Simulation summary

crystal, system, functional, remark, Arrhenius activation energy of the reaction from the adsorbed state (250 °C) [eV], log10 of the rate constant of the reaction from the adsorbed state in s⁻¹ (250 °C), log10 of the reverse rate constant in s⁻¹ (250 °C), log10 of the reaction probability per collision (250 °C)
amorphous SiO2 with 4.1 OH/nm², "reaction O-H* + Mo(PhEt)2 → O-Mo(PhEt)(PhEt·H)* (Mo(PhEt)2 = bis(ethylbenzene)molybdenum) at a full inhibitor layer of bis(dimethylamino)dimethylsilane (bound by SiMe2(NMe2)2 + H* → SiC4H12N* + C2H7N; 2.1 per nm²), less one molecule per cell,, 10 Pa gas pressure, 1.45 nm² cell", transition-state theory on ωB97M-V//r2SCAN+rVV10, not checked against measurements; a lower path may exist; a spectator ligand has slipped on or left its metal; an unconfirmed saddle; one patch of a glass that a learned potential made; the reference layer relaxed to a lower form; the slab has a lower form; with estimated vibrations, 2.75, -13.8, -4.7, -23.2